Calculated properties

RbNa2SbO4 in I-42m, (100) surface, 11.9 Å film / r2SCAN+D3(BJ)-ATM / valence band maximum below the vacuum level 6.67 eV
Fr$_2$TaCl$_6$ in Fm$\bar{3}$m, S$_{Cl}$ center, 1 of 24 replaced / OFR2 / N(E) within ~0.4 eV of E$_F$ 0.726 states/eV per atom
CaCdC$_4$N$_4$S$_4$ in C2 / GLLB-SC (remark: doubtful) / conduction-band effective mass 1.82 m_e
ζ-Cu$_{10}$Sn$_3$ in P6$_3$/m, Pb$_{Sn}$ center, 1 of 6 replaced / HSE (remark: doubtful: it includes the strain energy of another functional's geometry) / energy of substitution 0.68 eV
Pb$_2$HgS$_2$I$_2$ in C2/m / HISS (remark: doubtful) / conduction-band effective mass 0.37 m_e
Pb$_2$HfTiO$_6$ in P$\bar{1}$, Se$_{O}$ center (site 6 of 6), 1 of 24 replaced / CAM-B3LYP / computed max. energy gap near E$_F$ 6.547 eV / computed energy gap between occupied and unoccupied states 6.547 eV
(110)-oriented Heusler MnRu$_2$Sn surface, 4.3 Å slab / PBEsol+DMFT (remark: not the ground state) / largest lasting magnetic moment of any d shell in the paramagnetic regime 3.802 Bohr magnetons / max. instantaneous d moment 3.928 Bohr magnetons
AcIrCoO$_6$ in P312, neutral F$_{i}$ center, vs. pure elements, 27 atoms/cell / GGA-PBEsol / energy of formation -1.41 eV
ordered AlP$_{0.4}$Sb$_{0.6}$ in Imm2, neutral V$_{Sb}$ center (site 2 of 2), 30-atom supercell / rev-vdW-DF2 (remark: doubtful: the moment doesn't fit the electron count, so bands are partly filled on this k-mesh) / net μ$_{spin}$ per cell 0.554 Bohr magnetons / largest local spin magnetic moment μ$_{spin}$ 0.040 Bohr magnetons
Sr$_2$Pt$_4$Zn$_3$Ga in P$\bar{4}$m2, neutral Ga$_{Zn}$ center (4-fold site), 30-atom supercell / r²SCAN / average nearest-neighbor outward relaxation at the defect site -0.031 Å / maximum atomic displacement in the host lattice 0.035 Å
La$_2$FeAlO$_6$ in R$\bar{3}$, neutral H$_{i}$ center, 40-atom supercell / GGA-PBEsol (remark: not the ground state) / net μ$_{spin}$ per cell 19 Bohr magnetons / largest local spin magnetic moment μ$_{spin}$ 3.790 Bohr magnetons
Mg$_3$Cd$_3$S$_2$Se$_4$ in Cm, neutral V$_{Mg}$ center (site 2 of 3), vs. pure elements, 36 atoms/cell / HSE (remark: doubtful: it includes the strain energy of another functional's geometry) / energy of formation 6.07 eV
ordered Hf$_{2.5}$Zr$_{1.5}$N in C2/c, neutral V$_{Zr}$ center (13-fold site), 40-atom supercell / mBEEF / N(E) within ~0.4 eV of E$_F$ 0.855 states/eV per atom
LaFeSn$_3$ in I4mm, Co$_{Fe}$ center, 1 of 5 replaced / HSE / energy of substitution -1.51 eV
Y2Ga6As7N in Amm2 / GGA-PBEsol / enthalpy of formation -0.37 eV atom⁻¹
Ni3Sn-type Ti$_3$In, Si$_{In}$ center, 1 of 6 replaced / r²SCAN / energy of substitution -1.06 eV
(010)-oriented silver permanganate surface in P2$_1$/c, 4.2 Å slab / HSE12s / EA 5.58 eV
(11$\bar{2}$0)-oriented potassium hydrosulfide surface in R3m, 12.3 Å slab / HSE / valence band maximum below the vacuum level 5.51 eV
RuRh2Ga3 in P-3m1, neutral Ga vacancy (next to 7 Rh and 1 Ru), 36-atom cell / r²SCAN / average nearest-neighbor outward relaxation at the defect site 0.035 Å / maximum atomic displacement in the host lattice 0.085 Å
NbMo$_3$Al$_4$ in I4mm / SevenNet-l3i5 (machine-learned potential) / bulk modulus 157 GPa
CrB-type manganese monoboride / HSEsol / N(E) within ~0.2 eV of E$_F$ 0.257 states/eV per atom / spin polarisation of the electronic states near the Fermi level -9.94 % / largest local spin magnetic moment μ$_{spin}$ 2.838 Bohr magnetons
Ni4Ag3In3 in P-3m1, Ga substituting for In (11-fold site), 1 in 9 / HSE / N(E) within ~0.4 eV of E$_F$ 0.378 states/eV per atom
(110)-oriented Mo$_2$RuCu surface in P4mm, 6.7 Å slab / r²SCAN / average nearest-neighbor distance 2.559 Å / film thickness measured between the outermost atomic centers 4.753 Å / minimum distance between any two atoms 2.518 Å
Be3ZnTe4 in P-43m, S substituting for Te, 1 in 32 / HSE / computed max. energy gap near E$_F$ 2.681 eV / computed energy gap between occupied and unoccupied states 2.681 eV
tetragonal yttrium disilicide, Sr$_{Y}$ center, 1 of 10 replaced / rMS-RPBEl / N(E) within ~0.4 eV of E$_F$ 0.416 states/eV per atom
tetragonal tungsten trioxide in P4/ncc, Rh$_{W}$ center, 1 of 8 replaced / GGA-PBEsol (remark: doubtful: the moment doesn't fit the electron count, so bands are partly filled on this k-mesh) / net μ$_{spin}$ per cell 2.778 Bohr magnetons / largest local spin magnetic moment μ$_{spin}$ 0.897 Bohr magnetons
Ti$_4$NbCN$_4$ in R$\bar{3}$m, P$_{N}$ center (next to 6 Ti), doped with 8.33% phosphorus / r²SCAN / N(E) within ~0.4 eV of E$_F$ 0.390 states/eV per atom
HfNi2Te3 in C2/m / optPBE-vdW (remark: doubtful: it includes the strain energy of another functional's geometry) / enthalpy of formation -0.43 eV atom⁻¹
(010)-oriented InGaPAs surface in Pmm2, 10.2 Å slab / GGA-PBEsol / EA 4.31 eV
RbScCr$_2$O$_8$ in C2/m, neutral Sc$_{Cr}$ center, 36-atom supercell / GGA-PBEsol / net μ$_{spin}$ per cell 1 Bohr magnetons / largest local spin magnetic moment μ$_{spin}$ 0.343 Bohr magnetons
CmAs in Fm$\bar{3}$m / HISS / magnetic moment 3.50 μ_B/atom
Pd$_3$Tl$_2$S$_2$ in R$\bar{3}$m / AM05 / N(E) within ~0.4 eV of E$_F$ 0.540 states/eV per atom